According to r2SCAN+SOC, Bi$_{4}$La$_{3}$Y [Cmmm] has an average volume per atom of 35.4 Å^3/atom. At the WC level, K$_{2}$LiNaSe$_{4}$Zn$_{2}$ [C222] shows an average volume per atom of 23.6 Å^3/atom.